First-principles data

* Sn at the Σ7 (321)[-111] symmetric tilt grain boundary in bcc Mo, 1.08 solute atoms per nm²: RPBE (remark: the same calculation in r2SCAN missed its lab check) segregation energy at the most stable site, relative to the most stable site in bulk Mo (negative = bound) -0.91 eV